Calculated properties

compound & space group & method & calculated VBM–CBM gap [eV] \\
\hline
CuGa$_{2}$SiN$_{4}$ & P-6m2, No. 187 & DFT-r2SCAN & 0.0 \\